Within DFT-HSE06, substitutional scandium on the magnesium site (ScMg) in MgAs<sub>2</sub> [No. 98] (substituted fraction x = 1/8) (remark: doubtful: it includes the strain energy of another functional's geometry) is found to have a substitutional energy of 0.07 eV.
Substitutional molybdenum on the niobium site (MoNb) in Cu<sub>3</sub>Nb<sub>2</sub>O<sub>8</sub> [No. 2] (substituted fraction x = 1/4) was studied in SOGGA11 (remark: not the ground state; doubtful: it includes the strain energy of another functional's geometry), where its substitutional energy equals 1.91 eV.
Within SevenNet-0 (machine-learned potential), substitutional copper on the silicon site (CuSi) in Co<sub>2</sub>HfSi<sub>2</sub> [No. 139] (substituted fraction x = 1/10) is found to have a substitutional energy of 2.12 eV.
Substitutional carbon on the indium site (CIn) in beta-InSe [No. 194] (substituted fraction x = 1/16) was studied in r2SCAN+D3(BJ), where its substitutional energy equals 5.54 eV.
Within r2SCAN+SOC, B substituting for C (site 1 of 3) in Nb6C3N [R3] (1 in 12) is found to have a substitutional energy of 0.51 eV.
Lu substituting for Y (next to 3 Bi, 2 Ga and 10 Y) in Y10Ga3Bi3 [P-62m] (1 in 20) was studied in r2SCAN+SOC (remark: doubtful: it includes the strain energy of another functional's geometry), where its substitutional energy equals 0.27 eV.
Within SevenNet-0 (machine-learned potential), substitutional chlorine on the sulfur site (ClS) (site 2 of 2) in In<sub>5</sub>GaSe<sub>4</sub>S<sub>2</sub> [No. 156] (substituted fraction x = 1/6) (remark: doubtful: it includes the strain energy of another functional's geometry) is found to have a substitutional energy of -0.46 eV.
Within PET-OMat-S (machine-learned potential), substitutional yttrium on the lanthanum site (YLa) (16-fold site) in La<sub>6</sub>Al<sub>7</sub> [No. 166] (substituted fraction x = 1/12) is found to have a substitutional energy of 0.12 eV.
Within rev-vdW-DF2, substitutional chlorine on the sulfur site (ClS) (next to 3 Mo) in TaMoS<sub>4</sub> [No. 187] (substituted fraction x = 1/16) is found to have a substitutional energy of 0.65 eV.
Ga substituting for Al in Ba2WAlO6 [Fm-3m] (1 in 4) was studied in optB88-vdW (remark: doubtful: it includes the strain energy of another functional's geometry), where its substitutional energy equals 3.31 eV.
Within DFT-r2SCAN, substitutional antimony on the tellurium site (SbTe) (site 2 of 3) in ordered PbSe<sub>0.5</sub>Te<sub>0.5</sub> [No. 6] (substituted fraction x = 1/6) (remark: doubtful) is found to have a substitutional energy of 1.35 eV.
Substitutional germanium on the silicon site (GeSi) in MgCu<sub>2</sub>SiTe<sub>4</sub> [No. 121] (substituted fraction x = 1/4) was studied in DFT-PBEsol, where its substitutional energy equals 0.04 eV.
Within DFT (LDA), substitutional gallium on the mercury site (GaHg) in ordered Cd<sub>0.75</sub>Hg<sub>0.25</sub>Se [No. 31] (substituted fraction x = 1/4) (remark: doubtful: it includes the strain energy of another functional's geometry) is found to have a substitutional energy of 0.00 eV.
Within DFT-PBEsol, substitutional indium on the zinc site (InZn) in AgZnGa [No. 107] (substituted fraction x = 1/9) (remark: doubtful) is found to have a substitutional energy of 0.47 eV.
P substituting for S (next to 1 Mg and 3 Zn) in MgZn3S2Te2 [Pm] (1 in 8) was studied in PET-MAD-S 1.6 (machine-learned potential), where its substitutional energy equals 1.65 eV.
Within SOGGA, substitutional titanium on the niobium site (TiNb) (site 2 of 2) in NbS<sub>3</sub>-I [No. 2] (substituted fraction x = 1/8) (remark: doubtful: it includes the strain energy of another functional's geometry) is found to have a substitutional energy of -0.64 eV.
Within SG4, Pd substituting for Ge in thortveitite-type Sc2Ge2O7 [C2/m] (1 in 6) (remark: doubtful: it includes the strain energy of another functional's geometry) is found to have a substitutional energy of 6.00 eV.
Substitutional hafnium on the scandium site (HfSc) in Y<sub>5</sub>Sc<sub>4</sub>In<sub>4</sub> [No. 2] (substituted fraction x = 1/8) was studied in DFT-r2SCAN, where its substitutional energy equals 0.47 eV.
As substituting for Ni in L12 MnNi3 [Pm-3m] (1 in 24) was studied in DFT-r2SCAN (remark: doubtful), where its substitutional energy equals -0.33 eV.
Within PET-OMat-S (machine-learned potential), substitutional bismuth on the tellurium site (BiTe) (next to 4 Cd) in ordered Cd<sub>0.6</sub>Hg<sub>0.4</sub>Se<sub>0.4</sub>Te<sub>0.6</sub> [No. 8] (substituted fraction x = 1/9) is found to have a substitutional energy of 1.82 eV.
Substitutional tin on the indium site (SnIn) in HfPdIn [No. 157] (substituted fraction x = 1/9) was studied in PET-MAD-S 1.6 (machine-learned potential), where its substitutional energy equals -0.04 eV.
Substitutional niobium on the hafnium site (NbHf) in HfPd<sub>2</sub>Cu [No. 59] (substituted fraction x = 1/8) was studied in r2SCAN+SOC (remark: doubtful: it includes the strain energy of another functional's geometry), where its substitutional energy equals 1.27 eV.
Substitutional lithium on the aluminum site (LiAl) in purple plague (AuAl<sub>2</sub>) [No. 225] (substituted fraction x = 1/32) was studied in DFT-PBEsol (remark: doubtful), where its substitutional energy equals 0.21 eV.
Substitutional tin on the silicon site (SnSi) (3-fold site) in La<sub>2</sub>CuSi<sub>2</sub> [No. 12] (substituted fraction x = 1/12) was studied in DFT-r2SCAN, where its substitutional energy equals 0.32 eV.
Within r2SCAN+rVV10, substitutional tin on the silver site (SnAg) in Ag<sub>3</sub>NO<sub>3</sub>Se [No. 161] (substituted fraction x = 1/12) is found to have a substitutional energy of 0.25 eV.
Se substituting for S (next to 2 Cr, 1 Ga and 1 Ti) in Ti2Cr2GaS8 [Imm2] (1 in 16) was studied in DFT-r2SCAN, where its substitutional energy equals 0.40 eV.
Substitutional vanadium on the zirconium site in ZrTiZnGa [No. 119] (substituted fraction x = 1/8) was studied in r2SCAN+SOC (remark: doubtful: it includes the strain energy of another functional's geometry), where its substitutional energy equals 0.73 eV.
Within MACE-MPA-0 (machine-learned potential), substitutional lead on the tin site (PbSn) (3-fold site) in SnSTe [No. 160] (substituted fraction x = 1/8) is found to have a substitutional energy of 0.33 eV.
Substitutional magnesium on the silver site (MgAg) (site 3 of 4) in Ag<sub>2</sub>Cu<sub>3</sub>In [No. 156] (substituted fraction x = 1/16) was studied in DFT-r2SCAN, where its substitutional energy equals -0.52 eV.
Substitutional carbon on the nitrogen site (CN) in Ba<sub>3</sub>CrN<sub>3</sub> [No. 176] (substituted fraction x = 1/12) was studied in WC (remark: doubtful: it includes the strain energy of another functional's geometry), where its substitutional energy equals 2.94 eV.
Substitutional gold on the copper site (AuCu) (next to 12 Cu) in AgCu<sub>4</sub> [No. 139] (substituted fraction x = 1/20) was studied in DFT-r2SCAN, where its substitutional energy equals -0.17 eV.
Within DFT-r2SCAN, substitutional bismuth on the tin site (BiSn) in Ba<sub>3</sub>MnSn<sub>2</sub>O<sub>9</sub> [No. 164] (substituted fraction x = 1/4) (remark: doubtful: it includes the strain energy of another functional's geometry) is found to have a substitutional energy of 2.62 eV.